Computed values

Formula, Space group, Case, Functional, Remark, Result
Pd7Sb, Fm-3m, -, DFT-PBEsol, -, mean atomic volume 15.1 Å3/atom
Hg2ZnTe3, P-3m1, -, DFT-PBEsol, doubtful, N(E) within ~0.2 eV of EF 0.481 states/eV per atom
Pb5ZnSeTe5, P3m1, -, DFT-HSE06, -, heat of formation -0.44 eV per atom
PdNb2S6, C2/m, pressure: 1 GPa, optB88-vdW, -, N(E) within ~0.2 eV of EF 0.170 states/eV per atom
ZrGe2, I4/mmm, -, OFR2, -, heat of formation -0.34 eV per atom
Mn3Ni5, Cmmm, "uniaxial ε_[010] = +2%, ε⊥ = 0", PET-OMat-S (machine-learned potential), -, E_strain 2.997 meV per atom; longitudinal stress in uniaxial tension (+) or compression (−) 4.101 GPa
C6H12N2O8, P-1, -, HISS, -, calculated electronic band gap 6.12 eV
SrRuCuZn, R3m, -, DFT-HSE06, doubtful, average vF 5.503 10⁵ m/s
ZnAg2SnS4, I222, -, DFT-PBEsol, -, effective mass of electrons 0.38 m_e
NiPd2Co, I4/mmm, -, DFT-r2SCAN, doubtful: it relaxed to a cell whose proportions differ from the given one's by over 8%, softest optical mode frequency at q = 0 (negative if unstable) 135.8 cm^-1
Ca6SSe3Te2, C2/m, -, SevenNet-l3i5 (machine-learned potential), without LO-TO splitting, highest optical phonon frequency at Γ 238 cm^-1
HfZrNi4, F-43m, -, DFT-PBEsol, -, VRH Poisson's ratio 0.301; polycrystalline longitudinal elastic wave velocity vl 5.445 km s⁻¹; transverse sound velocity vt of the polycrystalline aggregate 2.905 km s⁻¹; Debye temperature from elastic constants 406.6 K